Computed values

1. single aluminum atom substituted into the platinum lattice 4.6 Å beneath the (111) face: rev-vdW-DF2 perpendicular height of aluminum measured from the outermost atoms of the clean surface -4.57 Å, Al off-centering distance 0.01 Å, nearest-neighbor Al–Pt distance 2.71 Å, partial charge on Al from Bader analysis 2.12 e, max. host atom displacement 0.08 Å
2. bare α-quartz SiO2(0001), closed by siloxane bridges, band of the skeletal bend at N bonded to two C and Hf (mixed with the skeletal bend at Hf bonded to three N and O; 3 modes per cell) at the reacting site after the step Hf(NEtMe)4 → Hf(NEtMe)3* + NEtMe*, 1.4 nm² cell: r2SCAN+rVV10 (remark: such values missed their lab check in r2SCAN+rVV10; the product may have lower forms) lowest harmonic normal-mode frequency within the band 401 1/cm, highest harmonic frequency in the band 416 1/cm
3. Si(100)-(2×1) with one OH and one H coadsorbed on each dimer in a non-alternating arrangement along the row, O atom (bonded to 2 Si of the surface) of reacted RuO4 (split into O2Ru (on Si) and 2 × O (on Si)), 0.85 nm⁻² coverage: PBEsol ΔSCF on r2SCAN+rVV10 geometries (remark: its lab check passed, but had no case like this; other products may be lower) binding energy Eb of the oxygen 1s level with respect to the vacuum level of the surface without adsorbates (calibrated to one measured line) 535.63 eV
4. lutetium-doped AlN, hexagonal BN-like polymorph with planarity enforced, 33.3% cation-site doping, epitaxial constraint: wurtzite-phase (0001), biaxial strain 0%, single quasirandom configuration, Al32Lu16N48: r2SCAN+rVV10 CN_eff(Al) 3.4, mean bond length of aluminum atoms 1.853 Å, CN_eff(Lu) 4.3, mean bond length of lutetium atoms 2.133 Å, CN_eff(N) 3.2, mean bond length of nitrogen atoms 1.905 Å